{"compound": "MnCu3Te2Se2", "space_group": "Cmm2, No. 35", "method": "PBEsol+DMFT", "largest persistent d-electron local moment in the paramagnet [μ_B]": 3.288, "largest instantaneous d-shell magnetic moment [μ_B]": 3.615}
{"compound": "Ge3Sb2Se3Te3", "space_group": "R3m", "method": "vdW-DF-C09", "mean density of states in a window of roughly ±0.4 eV centred on E_F [states/eV per atom]": 0.218}
{"compound": "ordered CuInSeTe0.5S0.5", "space_group": "P1, No. 1", "method": "r2SCAN0", "computed bandgap [eV]": 1.7}
{"compound": "CdSnSSe", "space_group": "P63mc", "method": "vdW-DF-cx", "directional harmonic mean hole mass ⟨1/m_h*⟩⁻¹ [mₑ]": 0.656}
{"compound": "Hf2Sn3S6Se4", "space_group": "P3m1, No. 156", "system": "P = 1 GPa", "method": "r2SCAN+rVV10", "average electron effective mass [mₑ]": 0.52}
{"compound": "Zn5HgSiO8", "space_group": "Immm, No. 71", "method": "SevenNet-0 (machine-learned potential)", "remark": "without LO-TO splitting", "highest Γ-point phonon frequency [1/cm]": 591}
{"compound": "TaMoCN", "space_group": "P3m1, No. 156", "system": "P3m1-type order, 6% pairs of dissimilar atoms", "method": "vdW-DF2", "remark": "doubtful: it includes the strain energy of another functional's geometry", "formation energy [eV atom⁻¹]": -0.5}
{"compound": "CrWN2", "space_group": "Cm, No. 8", "system": "(001) in-plane biaxial strain of -0.75%", "method": "TM", "computed bandgap [eV]": 0.0}
{"compound": "KTlMnSnI6", "space_group": "R3, No. 146", "method": "LAK", "average electron effective mass [mₑ]": 0.42}
{"compound": "Li2MgCl4", "space_group": "Cmmm, No. 65", "method": "DFT-PBEsol", "cell volume per atom [Å^3/atom]": 19}
{"compound": "As7PS12", "space_group": "Pm", "method": "GW (G0W0 from PBEsol)", "computed bandgap [eV]": 1.5}
{"compound": "ordered Hf0.5Zr0.5VSe4", "space_group": "P2/m, No. 10", "system": "P = 1 GPa", "method": "HSE06+D3(BJ)", "highest spin magnetic moment among all atomic sites [μ_B]": 1.621}